Calculated properties

monoclinic YSc2AlN4 (space group C2/m), neutral point defect V_Sc, 32-atom cell, from the pure elements
functional: r²SCAN
energy of formation: 9.16 eV

triclinic Ta3WTi2C6 (space group P-1), neutral point defect W_Ti, 24-atom cell, from the pure elements
functional: GGA-PBEsol
energy of formation: 2.19 eV

SnPt3S8, neutral point defect Pt_S (site 1 of 4) in a sheet, 36-atom cell, from the pure elements
functional: GGA-PBEsol
energy of formation: 2.37 eV

BaPb2S3 (space group P-3m1), neutral Pb-on-S antisite (next to 6 Pb), 24-atom cell, from the pure elements
functional: r²SCAN
energy of formation: 3.63 eV

trigonal K2NaRhH6 (space group P-3m1), neutral point defect V_K, 30-atom cell, from the pure elements
functional: r²SCAN
energy of formation: 3.65 eV

Mg14YSc (space group P4/mmm), neutral Y-on-Sc antisite, 64-atom cell, from the pure elements
functional: GGA-PBEsol
energy of formation: -0.27 eV

tetragonal Ru4FeAl5 (space group P4/mmm), neutral point defect Al_Ru (8-fold site), 40-atom cell, from the pure elements
functional: GGA-PBEsol
remark: doubtful
energy of formation: 0.00 eV

rhombohedral MgYSc4Se8 (space group R3m), neutral point defect Mg_Se (next to 1 Mg and 3 Sc), 28-atom cell, from the pure elements
functional: HSE
remark: doubtful: it includes the strain energy of another functional's geometry
energy of formation: 5.15 eV

InGa3Al3Sb7 (space group Imm2), neutral Al-on-Ga antisite (site 2 of 3), 28-atom cell, from the pure elements
functional: HSE
remark: doubtful: it includes the strain energy of another functional's geometry
energy of formation: -0.07 eV

trigonal Co2Pt3Ni (space group P-3), neutral point defect Co_Ni, 36-atom cell, from the pure elements
functional: SevenNet-l3i5 (machine-learned potential)
energy of formation: -0.08 eV

triclinic LiCl2 (space group P-1), neutral point defect V_Cl (1-fold site), 24-atom cell, Li-rich
functional: WC
remark: doubtful: it includes the strain energy of another functional's geometry
energy of formation: -0.85 eV

monoclinic Sr2MnWO6 (space group P21/c), neutral point defect V_O (site 1 of 3), 40-atom cell, from the pure elements
functional: r²SCAN
remark: not the ground state
energy of formation: 5.84 eV

tetragonal BaAuAl2Ge (space group I4mm), neutral point defect Al_Au, 25-atom cell, from the pure elements
functional: GGA-PBEsol
energy of formation: 1.28 eV

tetragonal La2Cu4Ga3Sn (space group P-4m2), neutral point defect Sn_Ga (4-fold site), 30-atom cell, from the pure elements
functional: PET-OMat-S (machine-learned potential)
energy of formation: 0.03 eV

orthorhombic ordered CdS0.125Te0.875 (space group Amm2), neutral point defect V_Cd (site 1 of 4), 32-atom cell, from the pure elements
functional: r²SCAN
remark: doubtful
energy of formation: 2.92 eV

tetragonal ordered Zr0.75Ti0.25O2 (space group I-42m), neutral point defect V_Zr (8-fold site), 24-atom cell, from the pure elements
functional: GGA-PBEsol
remark: doubtful: the cell isn't fully relaxed
energy of formation: 16.65 eV

In7AlSb8 (space group Amm2), neutral Sb vacancy (site 4 of 4), 32-atom cell, from the pure elements
functional: HSE
remark: doubtful: it includes the strain energy of another functional's geometry
energy of formation: 3.15 eV

MnPd14Cu (space group P4/mmm), neutral Pd vacancy (site 3 of 5), 32-atom cell, from the pure elements
functional: PET-OMat-S (machine-learned potential)
energy of formation: 1.24 eV

trigonal MgZn5S3Te3 (space group P3m1), neutral point defect V_Te (site 3 of 3), 36-atom cell, from the pure elements
functional: r²SCAN
energy of formation: 2.49 eV

tetragonal SrPdSb (space group I41md), neutral point defect V_Sr, 30-atom cell, from the pure elements
functional: GGA-PBEsol
energy of formation: 3.96 eV

TaNbC2 (space group P31m), neutral Nb-on-Ta antisite (3-fold site), 36-atom cell, from the pure elements
functional: r2SCAN+SOC
remark: doubtful: it includes the strain energy of another functional's geometry
energy of formation: -0.11 eV

monoclinic Ti6PtNiSi8 (space group Pm), neutral point defect V_Ti (site 6 of 6), 32-atom cell, from the pure elements
functional: GGA-PBEsol
energy of formation: 2.11 eV

tetragonal RbLaSiC4N8 (space group I-4), neutral point defect Si_C, 30-atom cell, from the pure elements
functional: GGA-PBEsol
energy of formation: 0.66 eV

tetragonal Y4ScP5 (space group I4/m), neutral point defect P_i, 30-atom cell, from the pure elements
functional: GGA-PBEsol
energy of formation: 2.09 eV

triclinic Hf3Ta4C7 (space group P1), neutral point defect V_C (site 1 of 7), 42-atom cell, from the pure elements
functional: HSE
remark: doubtful: it includes the strain energy of another functional's geometry
energy of formation: 0.67 eV

tetragonal FePtNi2 (space group I4/mmm), neutral point defect V_Pt, 32-atom cell, from the pure elements
functional: GGA-PBEsol
energy of formation: 2.13 eV

trigonal In2Ga2PSb3 (space group P3m1), neutral point defect P_In (next to 4 Sb), 32-atom cell, from the pure elements
functional: HSE
remark: doubtful: it includes the strain energy of another functional's geometry
energy of formation: 1.75 eV

rhombohedral Mg2InVO6 (space group R3), neutral antisite vanadium on the In sublattice, 40-atom cell, from the pure elements
functional: HSE
remark: doubtful: it includes the strain energy of another functional's geometry
energy of formation: -2.83 eV

Zr2CuP (space group Amm2), neutral P vacancy, 28-atom cell, from the pure elements
functional: r²SCAN
energy of formation: 4.99 eV

monoclinic Ag5Al3 (space group Cm), neutral point defect H_i, 32-atom cell, Ag-rich
functional: GGA-PBEsol
energy of formation: 0.77 eV

trigonal Hf5Mo5Ge6 (space group P321), neutral point defect V_Hf (15-fold site), 32-atom cell, from the pure elements
functional: MACE-MPA-0 (machine-learned potential)
energy of formation: 2.70 eV

tetragonal SrPdZnGa2 (space group I-4m2), neutral point defect V_Pd, 25-atom cell, from the pure elements
functional: MACE-MPA-0 (machine-learned potential)
energy of formation: 1.52 eV